| crystal | space group | theory | lattice thermal conductivity in its best direction at 300 K by the Boltzmann equation in r2SCAN [W/(m K)] |
|---|---|---|---|
| CsLuCdTe3 | Cmcm | r²SCAN+rVV10 | 1.66 |
| Mg₃Te₂Se | Cc | r²SCAN+rVV10 | 9.05 |